Computed values

r2SCAN+rVV10 run on amorphous Ga2O3, reaction Ga-O + NH3 → Ga-NH2 + H-O of one molecule with one Ga-O bond, at one 1.79 Å bond picked for a low transition state and for a low product, with the attacked Ga bonded to 4 O, and the leaving O to 2 Ga at an angle of 103° to the bond (remark: a learned potential made the glass; other bonds change too; rough, as the saddle's unstable mode wasn't resolved; the attacked bond doesn't fully break; includes a lasting rearrangement of the glass) finished: zero-point correction to the transition-state energy (relative to the free gas and the empty glass) = 0.05 eV
HISS run on beta-Si3N4 (P63/m), B on Si's site next to C on Si's site, net spin 1 μB at charge 0 and 0 μB at charge -1, in a metastable form at charge 0 (remark: the pair isn't bound at some charges; from an extrapolated curve; such barriers missed their lab check, and real ones can be far lower) finished: classical capture barrier from the configuration-coordinate curves (hole capture at charge -1) = 0.04 eV
DFT-r2SCAN run on a-InGaZnO (In:Ga:Zn = 3:2:1), In atom (bonded to 5 O and 1 H; to 6 O without the defect; 1.97 Å from the defect) at an O vacancy holding one H (charge +1; as H on metal; the missing O was bonded to 2 In and 1 Ga; nearest metals In at 1.9 Å, In at 2.1 Å, Ga at 2.7 Å, Ga at 3.1 Å and Ga at 3.4 Å) (remark: such values missed their lab check, which had only other elements; a learned potential made the glass) finished: quadrupole coupling C_Q of ¹¹⁵In = 132 MHz, field-gradient asymmetry η = 0.54
LAK on r2SCAN geometries run on amorphous In-Ga-Zn oxide (In:Ga:Zn = 1:3:2), In atom (bonded to 5 O; 2.63 Å from the defect) at interstitial H (charge +1; as a hydroxyl; nearest metals Ga at 2.4 Å, In at 2.6 Å, Ga at 2.7 Å, Zn at 2.9 Å and Ga at 3.2 Å) (remark: such values missed their lab check, which had only other elements; a learned potential made the glass) finished: quadrupole coupling C_Q of ¹¹⁵In = -346 MHz
rev-vdW-DF2 run on bare tetragonal SrTiO3(001), TiO2-ended, ordered monolayer of the phosphonic acid C18H39O3P (R-PO(OH)2 → RPO3H* + H*, R = octadecyl, H* on a surface anion), 4.95 molecules per nm², 3 per cell (remark: this kind of calculation missed its lab check; such changes were mostly too negative) finished: change in work function on coating (the step in the vacuum level, with no band bending) = -0.85 eV
r2SCAN on r2SCAN+rVV10 geometries run on PSG with a 1:8 P:Si atomic ratio (modeled as Si32P4O74), reaction P=O + HCl → P(Cl)-OH of one molecule with one P=O bond, at one representative 1.45 Å bond, attacked P with P–O bond lengths of 1.45, 1.57, 1.58 and 1.58 Å, double-bonded O bound to 1 P (remark: barely checked against measurements; the glass is a bond-switching model; probably about 0.2 eV too low, to judge by coupled cluster on molecules) finished: transition-state energy (relative to the free gas and the empty glass) = 1.73 eV, activation barrier (from the molecule's lowest state beside the bond) = 1.65 eV
rev-vdW-DF2 run on otherwise H-covered Si(111), band of the twist of SiH2 bonded to Cl and Si (one mode per cell) at the reacting site after the step SiH2Cl2(g) → SiH2Cl* + Cl* (at two neighbouring top atoms (bare Si and bare Si)), 1.2 nm² cell (remark: not checked against measurements; the product may have lower forms) finished: infrared intensity (per cell, field normal to the surface) = 0.4 km/mol
rev-vdW-DF2 run on O adatom on Ru(10-15) with 2.4 Me-amd per nm² preadsorbed, 1.69 nm² cell, Me-amd: N,N'-dimethylacetamidinate finished: net Bader charge on the adsorbate = -0.86 e, work function change on adsorption = 0.07 eV, highest harmonic wavenumber of the adsorbate = 544 cm-1
DFT-r2SCAN run on a-InGaZnO (In:Ga:Zn = 1:1:4), O atom (bonded to 2 In and 2 Zn; 2.77 Å from the defect) at an O vacancy holding two H (charge 0; as two H on metals; the missing O was bonded to 2 In and 2 Zn; nearest metals In at 2.0 Å, Zn at 2.1 Å, Zn at 2.2 Å, In at 2.9 Å and Ga at 3.1 Å) (remark: not checked against measurements; a learned potential made the glass; with the core hole its sign may differ) finished: initial-state O 1s binding-energy shift (relative to its element's mean in the defect-free film) = -0.20 eV, initial-state O 1s binding-energy shift (relative to the same atom without the defect) = -0.32 eV
DFT-PBEsol run on antipolar orthorhombic Pbca Hf0.5Zr0.5O2 with cation fractions of 3.12% magnesium and 3.12% tungsten, relaxed lattice parameters and positions (zero stress), one Hf15Zr15MgWO64 SQS, no configurational averaging (remark: not checked against measurements) finished: shortest edge of the pseudocubic cell = 4.999 Å, middle edge of the pseudocubic cell = 5.054 Å, longest edge of the pseudocubic cell = 5.222 Å
r2SCAN+rVV10//rev-vdW-DF2 run on the reaction CH3CH2I* → CH3CHI* + H* on Rh(111) precovered with 3.0 CH2CHCH2 per nm², 1.01 nm² cell (remark: not checked against measurements; the layer rearranges into a higher form than its reference, and a lower one may exist; an adsorbed state may be short-lived; the slab's lower magnetic state isn't used) finished: reaction energy (each species adsorbed separately) = 0.08 eV
r2SCAN on HSE06 geometries run on 4H-SiC, palladium substituting for silicon, 4H polytype, charge +1, spin 1/2, on the hexagonal site of Si, about C3v symmetry, nucleus: C with 4 Si at 1.88 to 1.89 Å, 6.36 Å from the atom with the most spin, mean of 3 alike (remark: in a test radical the isotropic part was over 25% off the all-electron value) finished: isotropic ¹³C hyperfine coupling a = 9.10 MHz, axial ¹³C hyperfine coupling b (A∥ = a + 2b) = 1.37 MHz